Al4AsN3 [Cm] was studied in r²SCAN, where its average distance from the Al site to its first coordination shell equals 1.998 Å. Within GGA-PBE, NaCu7O4 [C2/m] is found to have a crystal density of 5.174 g/cm^3, an average nearest-neighbor distance of 1.890 Å, a lattice parameter along the a axis of 6.351 Å, a unit-cell edge length b of 6.062 Å and a unit-cell edge length c of 8.898 Å.